First-principles data

formula & symmetry & system & functional & density of electronic states g(E) within roughly 0.2 eV on either side of the Fermi level [states/eV per atom] & strain energy E_s [meV atom⁻¹] & shear stress [GPa] \\
\hline
Cu3AsSe4 & I-42m & strained +4.5% in shear between [110] and [001] & r2SCAN+D4 & 0.256 & 4.924 & 1.647 \\